Relaxed structures from a DFT study of Ti(N(CH3)2)3Cp adsorbed on Si-terminated C54-TiSi2(111) precovered with 8.8 Cl per nm²

They can include metastable forms and reference structures, such as a clean host or a free molecule. Learned potentials proposed many of the starting structures, and made any amorphous part.

A slab (C11Cl16H23N3Si64Ti33), relaxed in rev-vdW-DF2 with the first 40 atoms held:
150
Lattice="13.9682 0 0 -5.9337 13.0041 0 0 0 30" pbc="T T F"
Si 10.981 0.555 6
Si 1.509 2.181 6
Si 6.006 3.806 6
Si 10.502 5.432 6
Si 1.03 7.057 6
Si 5.526 8.683 6
Si -3.946 10.308 6
Si 0.551 11.934 6
Si 8.08 1.548 6.934
Si -1.392 3.174 6.934
Si 3.104 4.799 6.934
Si 7.601 6.425 6.934
Si -1.871 8.05 6.934
Si 2.625 9.676 6.934
Si 7.122 11.301 6.934
Si -2.35 12.927 6.934
Ti 13.449 0.798 7.256
Ti 3.977 2.423 7.256
Ti 8.473 4.049 7.256
Ti -0.999 5.674 7.256
Ti 3.498 7.3 7.256
Ti 7.994 8.925 7.256
Ti -1.478 10.551 7.256
Ti 3.019 12.176 7.256
Ti 6.051 0.165 8.19
Ti 10.548 1.791 8.19
Ti 1.076 3.416 8.19
Ti 5.572 5.042 8.19
Ti 10.068 6.667 8.19
Ti 0.597 8.293 8.19
Ti 5.093 9.918 8.19
Ti -4.379 11.544 8.19
Si 1.948 1.04 8.512
Si 6.445 2.666 8.512
Si 10.941 4.291 8.512
Si 1.469 5.917 8.512
Si 5.965 7.542 8.512
Si -3.506 9.168 8.512
Si 0.99 10.793 8.512
Si 5.486 12.419 8.512
Si 8.504 0.496 9.448
Si 13 2.086 9.398
Si 3.53 3.718 9.417
Si 8.027 5.338 9.415
Si 7.536 10.188 9.438
Si -1.95 11.843 9.447
Si -1.437 6.926 9.462
Si 3.038 8.556 9.461
Si 4.329 1.338 9.675
Si 8.828 2.992 9.672
Si -0.625 4.533 9.718
Si 3.87 6.17 9.727
Si 8.345 7.785 9.693
Si -1.151 9.44 9.721
Si 3.342 11.081 9.691
Si 7.851 12.701 9.694
Si 10.971 0.648 10.513
Si 1.48 2.279 10.514
Si 5.913 3.896 10.574
Si 5.476 8.751 10.645
Si -4.027 10.388 10.575
Si 0.552 12.053 10.575
Si 0.994 7.134 10.659
Si 10.483 5.493 10.772
Ti 6.346 6.357 11.048
Ti -3.147 8.044 11.024
Ti 5.822 11.267 10.982
Ti 11.383 3.117 11.144
Ti 1.888 4.748 11.094
Ti 1.346 9.686 11.079
Ti 6.827 1.541 11.203
Ti -3.666 12.845 11.16
Si 4.767 0.11 11.942
Si 9.287 1.871 11.947
Ti 3.914 2.47 11.937
Ti 8.277 4.153 11.938
Ti -1.071 5.702 11.933
Ti 7.76 8.951 11.913
Ti 13.397 0.8 11.974
Si 8.791 6.672 12.034
Ti 3.351 7.32 11.966
Ti -1.606 10.558 12.039
Ti 2.925 12.249 11.952
Si 3.792 9.832 12.089
Si 8.21 11.416 12.133
Si -0.144 3.346 12.176
Si 4.344 4.957 12.226
Si -0.714 8.161 12.166
Si 11.058 0.671 12.888
Si 1.601 1.868 12.871
Si 6.09 3.465 13.133
Si -4.051 9.349 13.152
Si 1.105 5.954 13.296
Si 5.503 7.492 13.304
Si 0.608 11.186 13.274
Cl 7.299 0.369 13.52
Si 11.163 3.808 13.585
Cl -3.186 11.588 13.603
Cl 3.959 10.992 14.008
Cl 2.108 7.776 14.071
Cl 6.644 9.229 14.08
Cl -2.16 5.819 14.21
Cl -1.059 8.963 14.207
Cl 7.777 12.413 14.188
Cl 9.088 4.187 14.324
Cl 3.089 2.059 14.446
Cl 1.291 4.915 15.125
Cl 5.707 6.44 15.126
Cl 6.099 2.995 15.21
Cl 9.865 8.848 15.198
Cl 11.9 2.789 15.292
Cl 0.969 10.976 15.355
H -3.985 12.611 16.13
H 11.855 0.089 16.221
H 0.466 1.435 16.356
H 5.519 10.447 16.38
C 5.608 12.551 17.109
H 7.932 8.117 17.197
H -4.078 11.204 17.212
C 5.399 11.153 17.196
C -4.122 12.299 17.182
C 0.441 1.222 17.444
H 6.293 8.74 17.464
N -5.383 12.803 17.704
H -3.263 12.706 17.755
H -0.485 1.643 17.854
H 1.293 1.771 17.894
C 7.264 8.585 17.944
H -4.133 9.122 18.319
C 11.315 0.1 18.394
N 7.831 9.822 18.446
C 5.019 10.845 18.532
Ti 7.281 11.666 18.602
H 11.412 1.149 18.669
H 7.132 7.849 18.763
H 4.799 9.855 18.923
C 9.131 9.551 19.058
C 5.011 12.05 19.271
H -4.389 10.464 19.474
H 9.028 8.817 19.882
H 0.471 0.947 20.194
H 4.776 12.153 20.328
N 7.737 12.014 20.487
C 0.117 0.294 21.003
H 7.005 10.149 21.132
H 13.258 0.813 21.535
C 7.319 11.119 21.543
H 0.941 0.18 21.736
H 6.471 11.537 22.128
H 8.144 10.941 22.262

A slab (C11Cl16H23N3Si64Ti33), relaxed in rev-vdW-DF2 with the first 40 atoms held:
150
Lattice="13.9682 0 0 -5.9337 13.0041 0 0 0 30" pbc="T T F"
Si 10.981 0.555 6
Si 1.509 2.181 6
Si 6.006 3.806 6
Si 10.502 5.432 6
Si 1.03 7.057 6
Si 5.526 8.683 6
Si -3.946 10.308 6
Si 0.551 11.934 6
Si 8.08 1.548 6.934
Si -1.392 3.174 6.934
Si 3.104 4.799 6.934
Si 7.601 6.425 6.934
Si -1.871 8.05 6.934
Si 2.625 9.676 6.934
Si 7.122 11.301 6.934
Si -2.35 12.927 6.934
Ti 13.449 0.798 7.256
Ti 3.977 2.423 7.256
Ti 8.473 4.049 7.256
Ti -0.999 5.674 7.256
Ti 3.498 7.3 7.256
Ti 7.994 8.925 7.256
Ti -1.478 10.551 7.256
Ti 3.019 12.176 7.256
Ti 6.051 0.165 8.19
Ti 10.548 1.791 8.19
Ti 1.076 3.416 8.19
Ti 5.572 5.042 8.19
Ti 10.068 6.667 8.19
Ti 0.597 8.293 8.19
Ti 5.093 9.918 8.19
Ti -4.379 11.544 8.19
Si 1.948 1.04 8.512
Si 6.445 2.666 8.512
Si 10.941 4.291 8.512
Si 1.469 5.917 8.512
Si 5.965 7.542 8.512
Si -3.506 9.168 8.512
Si 0.99 10.793 8.512
Si 5.486 12.419 8.512
Si 12.998 2.088 9.403
Si 3.532 3.711 9.42
Si 8.025 5.308 9.433
Si 3.04 8.556 9.447
Si 7.523 10.196 9.444
Si 8.505 0.471 9.463
Si -1.434 6.924 9.453
Si -1.941 11.848 9.451
Si 4.338 1.338 9.696
Si 8.872 2.938 9.742
Si -0.615 4.535 9.716
Si 3.87 6.171 9.729
Si 8.335 7.783 9.7
Si -1.136 9.441 9.729
Si 3.36 11.03 9.689
Si 7.865 12.716 9.695
Si 10.927 0.695 10.558
Si 1.511 2.278 10.573
Si 5.937 3.896 10.587
Si 5.415 8.766 10.64
Si -3.998 10.382 10.568
Si 0.529 12.06 10.559
Si 1.011 7.137 10.674
Si 10.479 5.503 10.758
Ti -3.133 8.036 11.014
Ti 1.343 9.682 11.044
Ti 5.774 11.293 11.01
Ti 11.413 3.159 11.107
Ti 1.883 4.756 11.052
Ti 6.335 6.383 11.06
Ti 6.877 1.553 11.249
Ti -3.657 12.847 11.179
Ti 7.719 8.948 11.911
Si 8.218 11.409 11.931
Ti 2.905 12.243 11.868
Si 4.784 0.115 11.966
Ti 13.239 0.747 12.014
Ti 3.887 2.46 11.97
Ti 8.323 4.095 11.964
Ti -1.078 5.678 11.959
Si 8.776 6.68 12.019
Ti 3.373 7.341 11.966
Si 3.785 9.876 12.102
Ti -1.606 10.552 12.065
Si 9.534 1.78 12.199
Si -0.042 3.289 12.187
Si 4.35 4.95 12.225
Si -0.699 8.152 12.178
Si 1.478 1.638 13.047
Si 11.026 0.019 13.132
Si 6.099 3.447 13.138
Si -4.083 9.278 13.122
Si 0.702 11.106 13.224
Si 1.13 5.888 13.295
Si 5.516 7.598 13.311
Cl 7.333 0.306 13.507
Si 11.124 3.826 13.566
Cl -3.251 11.604 13.569
Cl 6.523 9.439 14.038
Cl 2.139 7.671 14.098
Cl -2.095 5.833 14.219
Cl -1.048 8.978 14.226
Cl 9.072 4.403 14.312
Cl 3.092 2.135 14.426
Cl 0.135 0.491 14.501
Cl 1.235 4.85 15.13
Cl 5.855 6.541 15.109
Cl 4.854 12.372 15.132
Cl 6.106 3.01 15.221
Cl 9.843 8.824 15.161
Cl 1.364 10.771 15.209
Cl 11.72 2.812 15.288
H -1.897 10.937 16.248
H -3.606 12.524 16.411
H 9.79 6.226 16.639
H 7.244 8.577 16.879
H 7.678 11.216 16.93
H -2.005 7.146 17.283
C -2.01 10.641 17.31
H 8.297 6.803 17.409
H -1.768 9.574 17.381
C -3.655 12.326 17.501
C 9.349 6.566 17.597
C 7.394 9.173 17.776
C 7.619 10.568 17.802
N -3.353 10.937 17.788
H -1.249 11.208 17.884
H -4.647 12.619 17.857
H -2.908 12.996 17.974
N 10.086 7.699 18.131
H 9.394 5.703 18.293
C -2.478 7.315 18.272
Ti 9.612 9.512 18.678
H -2.394 6.365 18.837
H -1.904 8.077 18.815
C 7.412 8.696 19.115
C 7.783 10.959 19.158
H 7.291 7.663 19.429
H 7.997 11.961 19.521
C 7.648 9.802 19.969
H -2.784 11.539 20.289
N -3.394 9.53 20.392
H 10.099 7.529 20.843
C -2.899 10.733 21.025
H 7.728 9.769 21.053
C -3.495 8.437 21.337
H -1.917 10.553 21.505
H -2.508 8.208 21.786
H -3.583 11.087 21.828
H 9.79 8.682 22.178

A slab (C11Cl16H23N3Si64Ti33), relaxed in rev-vdW-DF2 with the first 40 atoms held:
150
Lattice="13.9682 0 0 -5.9337 13.0041 0 0 0 30" pbc="T T F"
Si 10.981 0.555 6
Si 1.509 2.181 6
Si 6.006 3.806 6
Si 10.502 5.432 6
Si 1.03 7.057 6
Si 5.526 8.683 6
Si -3.946 10.308 6
Si 0.551 11.934 6
Si 8.08 1.548 6.934
Si -1.392 3.174 6.934
Si 3.104 4.799 6.934
Si 7.601 6.425 6.934
Si -1.871 8.05 6.934
Si 2.625 9.676 6.934
Si 7.122 11.301 6.934
Si -2.35 12.927 6.934
Ti 13.449 0.798 7.256
Ti 3.977 2.423 7.256
Ti 8.473 4.049 7.256
Ti -0.999 5.674 7.256
Ti 3.498 7.3 7.256
Ti 7.994 8.925 7.256
Ti -1.478 10.551 7.256
Ti 3.019 12.176 7.256
Ti 6.051 0.165 8.19
Ti 10.548 1.791 8.19
Ti 1.076 3.416 8.19
Ti 5.572 5.042 8.19
Ti 10.068 6.667 8.19
Ti 0.597 8.293 8.19
Ti 5.093 9.918 8.19
Ti -4.379 11.544 8.19
Si 1.948 1.04 8.512
Si 6.445 2.666 8.512
Si 10.941 4.291 8.512
Si 1.469 5.917 8.512
Si 5.965 7.542 8.512
Si -3.506 9.168 8.512
Si 0.99 10.793 8.512
Si 5.486 12.419 8.512
Si 12.997 2.089 9.404
Si 3.532 3.711 9.42
Si 8.025 5.308 9.433
Si 3.041 8.556 9.447
Si 7.523 10.197 9.444
Si 8.505 0.472 9.463
Si -1.434 6.925 9.454
Si -1.941 11.848 9.451
Si 4.339 1.338 9.695
Si 8.872 2.938 9.743
Si -0.615 4.535 9.716
Si 3.87 6.172 9.729
Si 8.335 7.783 9.699
Si -1.136 9.441 9.729
Si 3.36 11.03 9.69
Si 7.865 12.717 9.694
Si 10.926 0.696 10.559
Si 1.512 2.279 10.572
Si 5.937 3.896 10.587
Si 5.416 8.766 10.64
Si -3.997 10.382 10.568
Si 0.529 12.061 10.559
Si 1.011 7.138 10.674
Si 10.48 5.504 10.759
Ti -3.132 8.037 11.015
Ti 1.343 9.683 11.044
Ti 5.774 11.294 11.01
Ti 11.412 3.16 11.108
Ti 1.883 4.757 11.053
Ti 6.335 6.383 11.06
Ti -3.656 12.848 11.177
Ti 6.878 1.554 11.251
Ti 7.721 8.95 11.91
Si 8.218 11.411 11.929
Ti 2.905 12.245 11.869
Si 4.784 0.115 11.966
Ti 13.239 0.748 12.013
Ti 3.888 2.461 11.969
Ti 8.323 4.095 11.966
Ti -1.075 5.68 11.958
Si 8.775 6.68 12.018
Ti 3.375 7.34 11.966
Si 3.784 9.877 12.1
Ti -1.605 10.552 12.065
Si 9.535 1.781 12.202
Si -0.044 3.291 12.185
Si 4.35 4.951 12.225
Si -0.697 8.153 12.18
Si 1.479 1.641 13.041
Si 11.026 0.017 13.133
Si 6.099 3.45 13.138
Si -4.083 9.28 13.123
Si 0.703 11.106 13.224
Si 1.129 5.89 13.296
Si 5.518 7.602 13.31
Cl 7.33 0.305 13.509
Si 11.118 3.83 13.567
Cl -3.254 11.604 13.567
Cl 6.519 9.451 14.029
Cl 2.144 7.669 14.099
Cl -2.096 5.834 14.218
Cl -1.045 8.977 14.229
Cl 9.069 4.413 14.317
Cl 3.092 2.139 14.424
Cl 0.132 0.495 14.499
Cl 1.235 4.849 15.13
Cl 5.861 6.557 15.113
Cl 4.857 12.37 15.134
Cl 6.101 3.017 15.222
Cl 9.849 8.823 15.163
Cl 1.372 10.767 15.207
Cl 11.714 2.811 15.287
H -1.874 11.043 16.174
H -3.512 12.7 16.338
H 9.83 6.346 16.845
H 7.289 8.764 16.817
H 7.749 11.403 16.768
C -1.991 10.757 17.238
H -1.796 9.681 17.312
C -3.568 12.51 17.428
H 8.306 6.994 17.487
H -2.002 7.289 17.524
C 9.343 6.761 17.749
C 7.407 9.4 17.69
C 7.644 10.794 17.663
N -3.316 11.112 17.723
H -1.202 11.294 17.803
H -4.549 12.841 17.784
H 3.137 0.151 17.898
N 10.063 7.926 18.237
H 9.339 5.954 18.509
C -2.513 7.551 18.472
Ti -4.379 9.767 18.666
H -1.955 8.359 18.964
C 7.362 8.984 19.049
C 7.752 11.243 19.006
H -2.458 6.659 19.128
H 7.956 12.26 19.333
H 7.214 7.967 19.403
C 7.572 10.125 19.862
H -2.848 11.888 20.202
N -3.485 9.895 20.413
H 7.605 10.14 20.948
H 9.961 7.935 20.977
C -2.995 11.131 20.983
C -3.634 8.867 21.422
H -2.027 10.972 21.5
H -3.695 11.541 21.742
H -2.665 8.654 21.916
H 9.63 9.176 22.224

A slab (C11Cl16H23N3Si64Ti33), relaxed in rev-vdW-DF2 with the first 40 atoms held:
150
Lattice="13.9682 0 0 -5.9337 13.0041 0 0 0 30" pbc="T T F"
Si 10.981 0.555 6
Si 1.509 2.181 6
Si 6.006 3.806 6
Si 10.502 5.432 6
Si 1.03 7.057 6
Si 5.526 8.683 6
Si -3.946 10.308 6
Si 0.551 11.934 6
Si 8.08 1.548 6.934
Si -1.392 3.174 6.934
Si 3.104 4.799 6.934
Si 7.601 6.425 6.934
Si -1.871 8.05 6.934
Si 2.625 9.676 6.934
Si 7.122 11.301 6.934
Si -2.35 12.927 6.934
Ti 13.449 0.798 7.256
Ti 3.977 2.423 7.256
Ti 8.473 4.049 7.256
Ti -0.999 5.674 7.256
Ti 3.498 7.3 7.256
Ti 7.994 8.925 7.256
Ti -1.478 10.551 7.256
Ti 3.019 12.176 7.256
Ti 6.051 0.165 8.19
Ti 10.548 1.791 8.19
Ti 1.076 3.416 8.19
Ti 5.572 5.042 8.19
Ti 10.068 6.667 8.19
Ti 0.597 8.293 8.19
Ti 5.093 9.918 8.19
Ti -4.379 11.544 8.19
Si 1.948 1.04 8.512
Si 6.445 2.666 8.512
Si 10.941 4.291 8.512
Si 1.469 5.917 8.512
Si 5.965 7.542 8.512
Si -3.506 9.168 8.512
Si 0.99 10.793 8.512
Si 5.486 12.419 8.512
Si 8.465 0.491 9.436
Si 12.995 2.079 9.413
Si 3.533 3.71 9.418
Si 8.015 5.328 9.418
Si 7.526 10.201 9.431
Si -1.929 11.843 9.432
Si -1.436 6.923 9.458
Si 3.038 8.56 9.468
Si 4.332 1.324 9.685
Si 8.855 2.978 9.702
Si -0.617 4.524 9.729
Si 3.863 6.168 9.719
Si 8.343 7.804 9.682
Si -1.148 9.439 9.734
Si 3.334 11.079 9.709
Si 7.852 12.689 9.676
Si 10.933 0.678 10.475
Si 1.482 2.312 10.529
Si 5.912 3.887 10.577
Si 5.466 8.753 10.635
Si -3.975 10.389 10.607
Si 0.514 12.039 10.593
Si 0.997 7.141 10.662
Si 10.506 5.468 10.786
Ti 6.334 6.365 11.047
Ti -3.153 8.027 11.023
Ti 5.805 11.287 10.993
Ti -3.687 12.897 11.015
Ti 1.886 4.769 11.077
Ti 1.341 9.683 11.103
Ti 6.814 1.524 11.229
Ti 11.412 3.095 11.224
Ti 3.908 2.462 11.942
Ti 8.279 4.127 11.934
Ti -1.045 5.676 11.945
Ti 7.781 8.971 11.902
Si 4.694 0.065 11.987
Ti 13.44 0.776 11.964
Si 9.33 1.844 12.033
Si 8.759 6.664 11.96
Ti 3.37 7.327 11.959
Si 8.292 11.416 11.97
Ti 2.935 12.218 12.012
Si 3.806 9.834 12.146
Ti -1.661 10.544 12.075
Si -0.075 3.316 12.204
Si 4.34 4.955 12.226
Si -0.728 8.146 12.153
Si 11.075 0.393 12.831
Si 1.63 1.709 12.876
Si 6.085 3.469 13.136
Si -4.043 9.302 13.207
Si 1.154 5.947 13.289
Si 5.523 7.549 13.292
Si 0.491 11.248 13.344
Cl 7.284 0.382 13.531
Si 11.083 3.861 13.65
Cl 6.593 9.367 14.03
Cl -3.185 11.251 13.969
Cl 2.131 7.77 14.073
Cl -2.029 5.797 14.24
Cl -0.974 8.89 14.211
Cl 3.695 10.861 14.165
Cl 9.031 4.497 14.284
Cl 12.737 0.06 14.363
Cl 3.103 2.02 14.431
Cl 1.351 4.894 15.112
Cl 5.776 6.523 15.117
Cl 9.832 8.391 15.116
Cl 6.11 3.038 15.22
Cl 11.542 2.885 15.456
Cl 0.683 11.149 15.459
H -4.821 12.78 15.841
H 5.097 10.796 16.634
H -0.001 1.677 16.724
H 11.423 0.441 16.805
H -4.655 11.28 16.792
H 7.595 8.357 16.947
C -4.645 12.374 16.858
H -3.629 12.702 17.16
H 5.991 8.937 17.442
C 5.075 11.381 17.55
C 5.28 12.78 17.637
C 0.22 1.307 17.746
C 7.004 8.733 17.803
N -5.653 12.862 17.782
H 1.192 1.75 18.044
H 9.587 9.214 17.961
H -0.55 1.699 18.425
N 7.624 9.91 18.38
H 6.95 7.908 18.543
C 8.986 9.589 18.811
Ti 7.108 11.722 18.792
C 4.841 10.888 18.864
C 11.136 0.143 19.002
H 4.657 9.851 19.137
H -4.477 10.469 19.23
H 11.273 1.144 19.407
H 8.975 8.797 19.586
C 4.919 11.978 19.76
H 0.704 0.769 20.379
N 7.808 11.902 20.623
H 4.804 11.931 20.84
C 0.409 0.072 21.173
H 6.998 10.049 21.208
C 7.467 10.941 21.648
H -4.613 12.803 21.743
H -0.258 0.609 21.881
H 8.37 10.615 22.202
H 6.767 11.366 22.399

A slab (Cl16Si64Ti32), relaxed in rev-vdW-DF2 with the first 40 atoms held:
112
Lattice="13.9682 0 0 -5.9337 13.0041 0 0 0 30" pbc="T T F"
Si 10.981 0.555 6
Si 1.509 2.181 6
Si 6.006 3.806 6
Si 10.502 5.432 6
Si 1.03 7.057 6
Si 5.526 8.683 6
Si -3.946 10.308 6
Si 0.551 11.934 6
Si 8.08 1.548 6.934
Si -1.392 3.174 6.934
Si 3.104 4.799 6.934
Si 7.601 6.425 6.934
Si -1.871 8.05 6.934
Si 2.625 9.676 6.934
Si 7.122 11.301 6.934
Si -2.35 12.927 6.934
Ti 13.449 0.798 7.256
Ti 3.977 2.423 7.256
Ti 8.473 4.049 7.256
Ti -0.999 5.674 7.256
Ti 3.498 7.3 7.256
Ti 7.994 8.925 7.256
Ti -1.478 10.551 7.256
Ti 3.019 12.176 7.256
Ti 6.051 0.165 8.19
Ti 10.548 1.791 8.19
Ti 1.076 3.416 8.19
Ti 5.572 5.042 8.19
Ti 10.068 6.667 8.19
Ti 0.597 8.293 8.19
Ti 5.093 9.918 8.19
Ti -4.379 11.544 8.19
Si 1.948 1.04 8.512
Si 6.445 2.666 8.512
Si 10.941 4.291 8.512
Si 1.469 5.917 8.512
Si 5.965 7.542 8.512
Si -3.506 9.168 8.512
Si 0.99 10.793 8.512
Si 5.486 12.419 8.512
Si 12.999 2.089 9.403
Si 3.531 3.71 9.419
Si 8.024 5.309 9.432
Si 3.041 8.556 9.446
Si 7.524 10.197 9.446
Si 8.505 0.472 9.462
Si -1.438 6.929 9.457
Si -1.941 11.848 9.451
Si 4.339 1.337 9.696
Si 8.873 2.938 9.741
Si -0.615 4.536 9.715
Si 3.868 6.17 9.726
Si 8.334 7.786 9.698
Si -1.137 9.44 9.733
Si 3.36 11.029 9.689
Si 7.865 12.716 9.694
Si 10.926 0.695 10.557
Si 1.512 2.276 10.576
Si 5.937 3.894 10.586
Si 5.423 8.766 10.643
Si -3.998 10.381 10.572
Si 0.529 12.06 10.558
Si 1.008 7.138 10.673
Si 10.48 5.504 10.755
Ti 1.88 4.756 11.048
Ti -3.139 8.04 11.032
Ti 1.344 9.682 11.043
Ti 5.775 11.294 11.01
Ti 11.412 3.16 11.103
Ti 6.329 6.38 11.057
Ti 6.878 1.552 11.249
Ti -3.656 12.847 11.179
Ti 7.734 8.951 11.915
Si 8.216 11.413 11.934
Ti 2.907 12.244 11.868
Si 4.784 0.112 11.966
Ti 13.24 0.751 12.01
Ti 3.886 2.458 11.969
Ti 8.323 4.092 11.962
Ti -1.077 5.678 11.96
Si 8.764 6.672 12.007
Ti 3.374 7.34 11.96
Si 3.788 9.875 12.097
Ti -1.603 10.55 12.069
Si 9.536 1.781 12.2
Si -0.041 3.29 12.184
Si 4.348 4.946 12.218
Si -0.697 8.153 12.19
Si 11.03 0.021 13.13
Si 1.472 1.636 13.059
Si 6.098 3.446 13.136
Si -4.082 9.315 13.163
Si 0.703 11.104 13.225
Si 1.136 5.889 13.295
Si 5.514 7.599 13.314
Cl 7.33 0.303 13.505
Si 11.118 3.825 13.565
Cl -3.246 11.592 13.587
Cl 6.526 9.427 14.036
Cl 2.145 7.67 14.091
Cl -2.081 5.819 14.219
Cl -1.052 8.989 14.232
Cl 9.073 4.428 14.302
Cl 3.096 2.143 14.416
Cl 0.147 0.503 14.498
Cl 1.246 4.847 15.12
Cl 5.822 6.537 15.098
Cl 4.843 12.366 15.117
Cl 6.109 3.016 15.21
Cl 9.83 8.813 15.193
Cl 1.389 10.757 15.19
Cl 11.7 2.793 15.274
